| compound | symmetry | functional | result |
|---|---|---|---|
| Pt12In3Sn | P4/mmm, no. 123 | r2SCAN | shear modulus μ 68.8 GPa; E-modulus 187 GPa; Poisson's coefficient ν 0.36; ρ_calc 18 g/cm3; bulk modulus of elasticity 220 GPa; universal anisotropy index (5G_V/G_R + K_V/K_R − 6) 0.22 |
| Sc8C3NS4 | R-3m, no. 166 | r2SCAN | electronic density of states at the Fermi level N(E_F) 0.15 per eV per atom |
| Y3Ni2Sn4 | C2/m, no. 12 | r2SCAN | average atomic basin volume of yttrium from Bader analysis 17.0 Å3; average atomic basin volume of nickel from Bader analysis 16.2 Å3; average atomic basin volume of tin from Bader analysis 30.0 Å3 |
| Sr3MgPtO6 | R-3c, no. 167 | r2SCAN | band gap pressure coefficient 16.0 meV/GPa; computed hydrostatic deformation potential of the gap (dE_g/dlnV) -1.91 eV; computed direct band gap deformation potential ∂E_g,dir/∂ln V -1.99 eV; bulk modulus of elasticity 119 GPa |
| Ti3Zn | Pm-3n | r2SCAN | bulk modulus 115 GPa |
| Ba2PtAu3Sn4 | P-4m2, no. 115 | r2SCAN | interband part of Im ε(ω) at a photon energy of 0.5 eV 49; interband part of Im ε(ω) at a photon energy of 0.75 eV 32; interband part of Im ε(ω) at a photon energy of 1 eV 27; interband part of Im ε(ω) at a photon energy of 1.25 eV 25; interband part of Im ε(ω) at a photon energy of 1.5 eV 19; interband part of Im ε(ω) at a photon energy of 2 eV 15 |
| Mn2Pd5Au5 | C2/m, no. 12 | r2SCAN | plasma frequency 5.28 eV; v_F,rms 7.66 ×10⁵ m/s; resistivity–mean free path product (ρλ) 14.5 ×10⁻¹⁶ Ω m²; minimum unscreened plasma frequency 5.19 eV; Drude plasma energy (maximum over directions) 5.42 eV; product of bulk resistivity and mean free path (ρ_0λ) along the optimal axis 14.1 ×10⁻¹⁶ Ω m² |
| Na3GaF6 | R-3 | HSE06 | computed minimum direct band gap 8.60 eV; computed band-gap energy (incl. SOC) 8.54 eV |